Computed values

Hf2Cr3Si4 in P21/c; r²SCAN; largest spin moment within a sphere 1.63 μB; best other order less best altermagnet -33 meV per magnetic atom
Ra2ZnIrO6 in Fm-3m; r²SCAN; largest spin moment within a sphere 1.10 μB